At the PBEsol level, ZrAl2 (P6/mmm) shows a minimum optical phonon frequency ω_min at the Γ point (imaginary modes negative) of 141.0 cm-1.
According to r2SCAN, LiYLuF7 (Amm2) has a minimum optical phonon frequency ω_min at the Γ point (imaginary modes negative) of -255.7 cm-1, an average ε_∞ of 1.997 and a mean long-wavelength refractive index of 1.413.
According to r2SCAN, HgBe4S5 (I-4m2) (ε = -3% along [110], all other strain components zero) has a minimum optical phonon frequency ω_min at the Γ point (imaginary modes negative) of 21.09 cm-1, an average ε_∞ of 5.715 and a mean long-wavelength refractive index of 2.391.
At the HSE03 level, NbVAu2 (P4/mmm) ((110) biaxial strain, ε = +1.5%) shows a minimum optical phonon frequency ω_min at the Γ point (imaginary modes negative) of 66.92 cm-1.
According to PET-OMat-S (machine-learned potential), ordered Cd0.75Hg0.25Se (R3m) has a minimum optical phonon frequency ω_min at the Γ point (imaginary modes negative) of 21.96 cm-1.
According to LDA, AgCo2Al3 (P4/mmm) has a minimum optical phonon frequency ω_min at the Γ point (imaginary modes negative) of 76.77 cm-1.
According to HSE06, Ca2Cu2AsSb (P-6m2) has a minimum optical phonon frequency ω_min at the Γ point (imaginary modes negative) of 64.46 cm-1.
According to HSE06, Ba4AsSe2Cl (P2/m) has a minimum optical phonon frequency ω_min at the Γ point (imaginary modes negative) of 51.82 cm-1.
According to PET-MAD-S 1.6 (machine-learned potential), Ga3BP4 (Amm2) has a minimum optical phonon frequency ω_min at the Γ point (imaginary modes negative) of 86.61 cm-1, a mean phonon thermal conductivity κ_ph at a temperature of 300 K of 35.12 W/mK and an isotopically pure lattice thermal conductivity κ_pure at 300 K, averaged over x, y and z of 36.77 W/mK.
According to AM05, Ta2Mn (I4/mmm) has a minimum optical phonon frequency ω_min at the Γ point (imaginary modes negative) of 153.0 cm-1.
According to r2SCAN, ordered MgS0.2Se0.8 (I4/mmm) ((001) biaxial strain, ε = -1.5%) has a minimum optical phonon frequency ω_min at the Γ point (imaginary modes negative) of 69.74 cm-1, an average ε_∞ of 5.577, a mean long-wavelength refractive index of 2.361 and a birefringence Δn (n_e − n_o) of 0.009.
At the HSE06 level, barium aluminum sulfide (I422) shows a minimum optical phonon frequency ω_min at the Γ point (imaginary modes negative) of 47.79 cm-1.
At the PBEsol level, rock-salt BaO (Fm-3m) (+1.6% uniaxial strain along [001]) shows a minimum optical phonon frequency ω_min at the Γ point (imaginary modes negative) of -53.20 cm-1.
At the PET-OMat-S (machine-learned potential) level, Ti4C5 (I4/m) shows a minimum optical phonon frequency ω_min at the Γ point (imaginary modes negative) of 71.53 cm-1.
At the PBEsol level, Ti2PtRhCu2Al2 (P-4m2) shows a minimum optical phonon frequency ω_min at the Γ point (imaginary modes negative) of 63.07 cm-1, a phonon contribution to the basal-plane electrical resistivity at 300 K of 76.44 μΩ·cm, a phonon resistivity ρ_ph parallel to c at T = 300 K of 77.01 μΩ·cm, a λ of 0.568 and an electron MFP at 300 K of 2.126 nm.
At the PBEsol level, potassium metatantalate (R-3) (remark: doubtful: two programs disagree under PBEsol) shows a minimum optical phonon frequency ω_min at the Γ point (imaginary modes negative) of 94.96 cm-1.
At the r2SCAN level, HfNb2O7 (Pa-3) (2 GPa) shows a minimum optical phonon frequency ω_min at the Γ point (imaginary modes negative) of 33.63 cm-1, an average ε_∞ of 3.337, a mean long-wavelength refractive index of 1.827 and a birefringence Δn (n_e − n_o) of 0.000.
According to GFN1-xTB (tight binding), A15 wolfram ((001) biaxial strain, ε = +0.75%) has a minimum optical phonon frequency ω_min at the Γ point (imaginary modes negative) of 38.81 cm-1.
According to PET-MAD-S 1.6 (machine-learned potential), Ga3AlN2As2 (Cm) has a minimum optical phonon frequency ω_min at the Γ point (imaginary modes negative) of 70.31 cm-1.
According to EAM (force field), Co2CuAl (I4/mmm) has a minimum optical phonon frequency ω_min at the Γ point (imaginary modes negative) of 168.4 cm-1.
At the PBEsol level, Ba2Zn2SiPb (P-6m2) ([1-100]–[11-20] shear strain: +1.5%) shows a minimum optical phonon frequency ω_min at the Γ point (imaginary modes negative) of 28.26 cm-1.
At the PET-MAD-S 1.6 (machine-learned potential) level, In2GaNAs2 (I-4m2) shows a minimum optical phonon frequency ω_min at the Γ point (imaginary modes negative) of 60.88 cm-1.
At the HSE06 level, Ga2Si2O7 (Fd-3m) shows a minimum optical phonon frequency ω_min at the Γ point (imaginary modes negative) of -125.4 cm-1.
At the PBEsol level, IrSnTe4 (C2/m) (uniaxial strain ∥ [001]: +4.5%) shows a minimum optical phonon frequency ω_min at the Γ point (imaginary modes negative) of 56.37 cm-1.